DFT results

- (0 1 0) Au3In2Sb surface (space group C2/m), 10.5 Å thick: PBEsol mean distance to the nearest neighbour 2.832 Å, distance between the film's outermost nuclei 8.387 Å, shortest distance between two atoms 2.808 Å
- (11-20) InAlS3 surface (space group R3c), 6.3 Å thick: PBEsol mean distance to the nearest neighbour 2.336 Å, distance between the film's outermost nuclei 5.449 Å, shortest distance between two atoms 2.226 Å
- (0 1 0) ordered Zr0.5Ti0.5Si surface (space group Pmc21), 15.4 Å thick: PBEsol mean distance to the nearest neighbour 2.515 Å, distance between the film's outermost nuclei 14.39 Å, shortest distance between two atoms 2.376 Å
- LuScPt2Bi2 (space group R3m), (11-20) surface, 7.0 Å film: PBE mean distance to the nearest neighbour 2.779 Å, distance between the film's outermost nuclei 5.266 Å, shortest distance between two atoms 2.628 Å
- ordered MoSe1.5Te0.5 (space group Pmc21), sheet, layer count 1: PBE+D3(BJ) mean distance to the nearest neighbour 2.561 Å, height between the outermost atoms 3.565 Å, lattice constant a 3.337 Å, lattice constant b 5.767 Å
- tantalum disilicide, (0001) film, about 9 Å thick, with niobium in place of the outermost tantalum: PBEsol mean distance to the nearest neighbour 2.563 Å, height between the outermost atoms 6.635 Å, distance from a replaced site to the nearest atom of the rest of the film 2.532 Å
- PtCuAl4 (space group I422), (100) surface, 6.1 Å film: PBE mean distance to the nearest neighbour 2.509 Å, distance between the film's outermost nuclei 4.870 Å, shortest distance between two atoms 2.491 Å
- rhombohedral Sb (space group R-3m), (0001) surface, 7.4 Å film: PBEsol mean distance to the nearest neighbour 2.922 Å, distance between the film's outermost nuclei 5.222 Å, shortest distance between two atoms 2.922 Å